Calculations on a (100) slab of tetragonal Cd4MnS4Se (I-4, #82) (t_film = 13.8 Å) with r2SCAN meta-GGA yield a theoretical band gap of 1.01 eV.

With HSE06 hybrid DFT, we obtain for a slab model of the (110) surface of Mg4Ag5Zn (thickness: approx. 9 Å) a theoretical band gap of 0.00 eV.

Calculations on monoclinic Cd3ZnHgSeTe4 (Pm, #6) with GW (G0W0@PBEsol) yield a theoretical band gap of 0.76 eV.

Calculations on an isolated sheet of rhombohedral Cu2SnCl6 (R-3, #148) (1 monolayer) with rVV10 yield a theoretical band gap of 0.42 eV.

Calculations on an isolated sheet of rhombohedral Hf3S3Se2Te (R3, #146) (2-layer-thick film) with HSE06+D3 yield a theoretical band gap of 1.12 eV.

With r2SCAN meta-GGA, we obtain for Ag4TiSiTe6 (Cm) a theoretical band gap of 0.24 eV.

Calculations on AgInTe2 (Pna21) with N12-SX yield a theoretical band gap of 1.00 eV. As measured, AgInTe2 (I-42d) has a band gap of 1.0 eV.

With r2SCAN meta-GGA, we obtain for the (100) surface of ZrIrAs (Imm2) (8.3 Å film) a theoretical band gap of 0.00 eV.

Calculations on a (110) slab of tetragonal RuCo2GeSi2 (P4mm, #99) (t_film = 4.1 Å) with HSE06 hybrid DFT yield a theoretical band gap of 0.00 eV.

With HSE06 hybrid DFT, we obtain for CdZnSiGeAs4 (I-4) a theoretical band gap of 1.32 eV.

Calculations on a (10-10) slab of hexagonal Au2Cu3In (P-62m, #189) (t_film = 12.7 Å) with r²SCAN+SOC yield a theoretical band gap of 0.00 eV.

Calculations on a (100) slab of tetragonal CaFeSn3 (I4mm, #107) (t_film = 4.7 Å) with r2SCAN meta-GGA yield a theoretical band gap of 0.00 eV.

Calculations on a (100) slab of tetragonal LaZr2Ir2 (I4/mmm, #139) (t_film = 9.0 Å) with r²SCAN+SOC yield a theoretical band gap of 0.00 eV.

With HSE06 hybrid DFT, we obtain for a (10-10) slab of trigonal CoPd (P-3m1, #164) (t_film = 6.8 Å) a theoretical band gap of 0.00 eV. Experiment gives bulk Pd0.5Co0.5 (alloy) a band gap of 0 eV (metallic, no gap).

With HSE12s, we obtain for hexagonal WRu5 (P-62m, #189) a theoretical band gap of 0.00 eV.

With rev-vdW-DF2, we obtain for tetragonal TiMnTe8 (P422, #89) a theoretical band gap of 0.00 eV.

With HSE06 hybrid DFT, we obtain for a (001) slab of orthorhombic Ag2TlAsS4 (I222, #23) (t_film = 12.1 Å) a theoretical band gap of 2.28 eV.

Calculations on orthorhombic RuIrCo3 (Imm2, #44) with HSE06 hybrid DFT yield a theoretical band gap of 0.00 eV.

With HSE06 hybrid DFT, we obtain for a (100) slab of monoclinic KAgInCl6 (C2, #5) (t_film = 3.5 Å) a theoretical band gap of 0.00 eV.

Calculations on tetragonal RuGeSi (P4/nmm, #129) with BLYP yield a theoretical band gap of 0.00 eV.

With HISS, we obtain for monoclinic Sr2PdAg (P21/m, #11) a theoretical band gap of 0.00 eV.

Calculations on a slab model of the (110) surface of Co2AlSi (≈8-Å-thick layer, indices in the ordered crystal's lattice basis) with r2SCAN meta-GGA yield a theoretical band gap of 0.00 eV.

With DFT (PBEsol), we obtain for a (100) film of AuAg4In (about 13 Å thick (on the ordered crystal's own axes), with Cu for the outermost Ag) a theoretical band gap of 0.00 eV.

With DFT-LDA, we obtain for a (110) slab of triclinic ZnTiO3 (P-1, #2) (t_film = 11.7 Å) a theoretical band gap of 2.93 eV. Experiment gives bulk ZnTiO3 (R-3) a band gap of 3.1 eV.